Calculated properties

formula  system  method  remark  result
aqueous [Au(NH3)(H2O)]⁺ ion  linear, spin multiplicity 1  B3LYP-D4/C-PCM with 12 explicit outer waters  -  average bond distance between gold and ammine nitrogen 2.037 angstrom; average Au–O distance to the coordinated water molecules 2.067 angstrom; number of H-bonds donated to outer-shell waters 4; number of HOH···solute hydrogen bonds from the outer waters 1
isolated neutral Mn–W atom pair  state: lowest found, energy reference: free atoms  scalar-relativistic ωB97M-V  not checked against measurements; lacks spin-orbit coupling, which matters here  pair interaction energy at an interatomic distance of 1 Å 122.7 eV; pair interaction energy at an interatomic distance of 1.1 Å 71.11 eV; pair interaction energy at an interatomic distance of 1.2 Å 40.67 eV; pair interaction energy at an interatomic distance of 1.3 Å 22.68 eV; pair interaction energy at an interatomic distance of 1.4 Å 12.41 eV; pair interaction energy at an interatomic distance of 1.5 Å 6.831 eV